Computed values

compound & symmetry & functional & result \\
\hline
C$_{3}$NaO$_{3}$ & Fddd, no. 70 & r²SCAN & C 2p electron count per atom (filled states) 2.0; C 2p-band center vs. VBM (occupied states) -6.40 eV; O 2p electron count per atom (filled states) 4.6; O 2p-band center vs. VBM (occupied states) -4.16 eV \\
AgAu12Zn3 & P4/mmm & r²SCAN & Ag 4d electron count per atom (filled states) 9.9; centroid of the occupied Ag 4d PDOS (E$_{F}$ = 0) -4.59 eV; Au 5d electron count per atom (filled states) 9.8; centroid of the occupied Au 5d PDOS (E$_{F}$ = 0) -4.68 eV; Zn 3d electron count per atom (filled states) 10; centroid of the occupied Zn 3d PDOS (E$_{F}$ = 0) -7.83 eV \\
Cs$_{2}$GaLi$_{3}$O$_{4}$ & Ibam, no. 72 & r²SCAN & Cs 5p electron count per atom (filled states) 5.9; Cs 5p-band center vs. VBM (occupied states) -7.52 eV; Ga 4s electron count per atom (filled states) 0.5; Ga 4s-band center vs. VBM (occupied states) -4.26 eV; Ga 4p electron count per atom (filled states) 0.9; Ga 4p-band center vs. VBM (occupied states) -2.25 eV \\
In$_{3}$Se$_{6}$Zr & P2$_{1}$/m, no. 11 & r²SCAN+rVV10 & In 5s electron count per atom (filled states) 1.1; centroid of the occupied In 5s PDOS (E$_{F}$ = 0) -5.65 eV; In 5p electron count per atom (filled states) 1.6; Zr 4d electron count per atom (filled states) 2.7; Se 4p electron count per atom (filled states) 4.5; centroid of the occupied Se 4p PDOS (E$_{F}$ = 0) -2.47 eV \\
AlKO$_{12}$P$_{4}$ & C2/m, no. 12 & r²SCAN & O 2p electron count per atom (filled states) 5.0; O 2p-band center vs. VBM (occupied states) -3.26 eV \\
BeI$_{4}$InK & P2$_{1}$/m, no. 11 & r²SCAN+rVV10 & K 3p electron count per atom (filled states) 6.0; K 3p-band center vs. VBM (occupied states) -13.16 eV; In 5s electron count per atom (filled states) 2.0; In 5s-band center vs. VBM (occupied states) -2.46 eV; In 5p electron count per atom (filled states) 0.9; I 5p electron count per atom (filled states) 5.3 \\
BaPbPdTl & Cmc2$_{1}$, no. 36 & r²SCAN & Tl 6p electron count per atom (filled states) 2.1; centroid of the occupied Tl 6p PDOS (E$_{F}$ = 0) -2.30 eV; Pb 6s electron count per atom (filled states) 1.7; centroid of the occupied Pb 6s PDOS (E$_{F}$ = 0) -8.49 eV; Pb 6p electron count per atom (filled states) 2.9; centroid of the occupied Pb 6p PDOS (E$_{F}$ = 0) -2.16 eV \\
C$_{14}$H$_{12}$Br$_{2}$N$_{2}$Pb & C2/c, no. 15 & r²SCAN+rVV10 & N 2p electron count per atom (filled states) 3.6; N 2p-band center vs. VBM (occupied states) -4.57 eV; H 1s electron count per atom (filled states) 0.7; H 1s-band center vs. VBM (occupied states) -5.65 eV; Pb 6s electron count per atom (filled states) 2.0; Pb 6s-band center vs. VBM (occupied states) -6.05 eV \\
LiN$_{2}$PtSr$_{2}$ & Pmmm, no. 47 & r²SCAN & Pt 5d electron count per atom (filled states) 8.6; centroid of the occupied Pt 5d PDOS (E$_{F}$ = 0) -3.97 eV; N 2p electron count per atom (filled states) 4.6; centroid of the occupied N 2p PDOS (E$_{F}$ = 0) -2.90 eV \\
hexagonal CeUH2Cl4 & P-6m2, #187 & r²SCAN+rVV10 & Ce 5d electron count per atom (filled states) 1.6; Ce 5d-band center vs. VBM (occupied states) -5.12 eV; Ce 4f electron count per atom (filled states) 1.2; Ce 4f-band center vs. VBM (occupied states) -1.08 eV; U 6d electron count per atom (filled states) 1.7; U 6d-band center vs. VBM (occupied states) -5.29 eV \\
La$_{6}$Pd$_{5}$Rh & Immm, no. 71 & r²SCAN & La 5d electron count per atom (filled states) 2.1; centroid of the occupied La 5d PDOS (E$_{F}$ = 0) -2.41 eV; La 4f electron count per atom (filled states) 0.2; centroid of the occupied La 4f PDOS (E$_{F}$ = 0) -2.19 eV; Rh 4d electron count per atom (filled states) 8.4; centroid of the occupied Rh 4d PDOS (E$_{F}$ = 0) -2.36 eV \\
C$_{10}$H$_{4}$BrFO$_{3}$ & P2$_{1}$2$_{1}$2$_{1}$, no. 19 & r²SCAN+rVV10 & Br 4p electron count per atom (filled states) 5.0; Br 4p-band center vs. VBM (occupied states) -2.14 eV; F 2p electron count per atom (filled states) 5.2; F 2p-band center vs. VBM (occupied states) -6.08 eV \\